[DFT-r2SCAN] monoclinic ZnRh2Ca2 (C2/c): principal EFG component Vzz at the Zn site = -6.04 ×10²¹ V/m², EFG asymmetry parameter η at the Zn site = 0.51, size of the Zn NMR quadrupolar coupling CQ = 17.8 MHz, position of the highest-frequency peak in the zinc NQR spectrum = 5.11 MHz
[DFT-r2SCAN] rhombohedral Cr2SrK2O8 (R-3m): principal EFG component Vzz at the K site = -2.05 ×10²¹ V/m², EFG asymmetry parameter η at the K site = 0.00, size of the K NMR quadrupolar coupling CQ = 2.99 MHz, position of the highest-frequency peak in the potassium NQR spectrum = 1.50 MHz, principal EFG component Vzz at the Sr site = -11.1 ×10²¹ V/m², EFG asymmetry parameter η at the Sr site = 0.00
[r2SCAN+rVV10] Tl2AgCdBr5 (Cmc21): principal EFG component Vzz at the Ag site = 10.5 ×10²¹ V/m², EFG asymmetry parameter η at the Ag site = 0.55, principal EFG component Vzz at the Cd site = 2.59 ×10²¹ V/m², EFG asymmetry parameter η at the Cd site = 0.60
[DFT-r2SCAN] β-strontium hafnium sulfide: principal EFG component Vzz at the Sr site = -3.00 ×10²¹ V/m², EFG asymmetry parameter η at the Sr site = 0.06, size of the Sr NMR quadrupolar coupling CQ = 22.1 MHz, position of the highest-frequency peak in the strontium NQR spectrum = 3.68 MHz, principal EFG component Vzz at the Hf site = 4.21 ×10²¹ V/m², EFG asymmetry parameter η at the Hf site = 0.44
[r2SCAN+U] K2YPuO6 (Fm-3m): principal EFG component Vzz at the K site = 0.00 ×10²¹ V/m², principal EFG component Vzz at the Y site = -0.005 ×10²¹ V/m², EFG asymmetry parameter η at the Y site = 0.00, principal EFG component Vzz at the Pu site = 0.00 ×10²¹ V/m², principal EFG component Vzz at the O site = 4.85 ×10²¹ V/m², EFG asymmetry parameter η at the O site = 0.00
[DFT-r2SCAN] rhombohedral Hf3CdRb2O8 (R3m): principal EFG component Vzz at the Cd site = 14.1 ×10²¹ V/m², EFG asymmetry parameter η at the Cd site = 0.00, principal EFG component Vzz at the Hf site = 30.2 ×10²¹ V/m², EFG asymmetry parameter η at the Hf site = 0.35, size of the Hf NMR quadrupolar coupling CQ = 2458 MHz, position of the highest-frequency peak in the hafnium NQR spectrum = 520 MHz
[DFT-r2SCAN] FrRu(SO4)2 (C2/m): principal EFG component Vzz at the Fr site = -18.6 ×10²¹ V/m², EFG asymmetry parameter η at the Fr site = 0.62, principal EFG component Vzz at the Ru site = -16.7 ×10²¹ V/m², EFG asymmetry parameter η at the Ru site = 0.62, size of the Ru NMR quadrupolar coupling CQ = 186 MHz, position of the highest-frequency peak in the ruthenium NQR spectrum = 52.5 MHz
[DFT-r2SCAN] orthorhombic Zn4Pd5La2 (Fmmm): principal EFG component Vzz at the La site = -6.94 ×10²¹ V/m², EFG asymmetry parameter η at the La site = 0.90, size of the La NMR quadrupolar coupling CQ = 34.6 MHz, position of the highest-frequency peak in the lanthanum NQR spectrum = 6.76 MHz, principal EFG component Vzz at the Zn site = -7.08 ×10²¹ V/m², EFG asymmetry parameter η at the Zn site = 0.18
[DFT-r2SCAN] Rh2Sb (Pnma): principal EFG component Vzz at the Sb site = 10.5 ×10²¹ V/m², EFG asymmetry parameter η at the Sb site = 0.52, size of the Sb NMR quadrupolar coupling CQ = 138 MHz, position of the highest-frequency peak in the antimony NQR spectrum = 39.5 MHz
[r2SCAN+rVV10] Ca5As3 (P63/mcm): principal EFG component Vzz at the As site = 3.96 ×10²¹ V/m², EFG asymmetry parameter η at the As site = 0.91, size of the As NMR quadrupolar coupling CQ = 29.8 MHz, position of the highest-frequency peak in the arsenic NQR spectrum = 16.8 MHz
[DFT-r2SCAN] Mg3Ag4Al2 (C2/m): principal EFG component Vzz at the Al site = 2.45 ×10²¹ V/m², EFG asymmetry parameter η at the Al site = 0.14, size of the Al NMR quadrupolar coupling CQ = 8.70 MHz, position of the highest-frequency peak in the aluminum NQR spectrum = 2.60 MHz
[DFT-r2SCAN] tetragonal Nb4SrO6 (P4/mmm): principal EFG component Vzz at the Sr site = 0.10 ×10²¹ V/m², EFG asymmetry parameter η at the Sr site = 0.00, size of the Sr NMR quadrupolar coupling CQ = 0.737 MHz, position of the highest-frequency peak in the strontium NQR spectrum = 0.123 MHz